First-principles data

| Compound | Theory | Remark | Binding energy of the free neutral atom to the sheet (positive if bound) [eV] |
|---|---|---|---|
| intralayer Mo interstitial in free-standing monolayer MoSi2N4 | r2SCAN+rVV10 | the same atoms are lower as another defect; not checked against measurements | -2.47 |
| chromium ad-atom on a free-standing InSe sheet one layer thick | r2SCAN+rVV10 | not checked against measurements | 1.40 |
| 1T-HfSe2 (monolayer, free-standing), defect: K adatom | HSE06 | depends on the cell's size; not checked against measurements | 2.36 |
| an adatom of Cl on the Se face on free-standing monolayer MoSSe (Janus 2H) | r2SCAN+rVV10 | not checked against measurements | 0.98 |
| free-standing 2H-MoSe2 monolayer with an adsorbed Ge atom | HSE06 | not checked against measurements | 0.87 |
| adsorbed Ni adatom on a free-standing single puckered layer of SnSe | HSE06 | the same atoms are lower as another defect; not checked against measurements | 2.33 |